HfO4Zr (Pc), (O_i–W_Hf) defect complex, polar orthorhombic phase, Hf and Zr in alternate (001) planes, charge -2, spin 1, about C1 symmetry, nucleus: Zr with 8 O at 2.06 to 2.87 Å, 3.51 Å from the atom with the most spin; r2SCAN on HSE06 geometries (remark: hardly checked against measurements for such a metal; the isotropic part lacks core polarization; in a test radical the isotropic part was over 25% off the all-electron value); axial ⁹¹Zr hyperfine coupling b (A∥ = a + 2b) -0.26 MHz
monoclinic O2Zr (P2_1/c), point defect S_O, charge -1, spin 1/2, on the O site with 3 Zr at a mean 2.09 Å, about C1 symmetry, nucleus: Zr with 7 O at 2.07 to 2.28 Å, 3.17 Å from the atom with the most spin; DD-PBE0 on HSE06 geometries (remark: hardly checked against measurements for such a metal; the orbital term is left out, and may be large; the isotropic part lacks core polarization); axial ⁹¹Zr hyperfine coupling b (A∥ = a + 2b) -6.54 MHz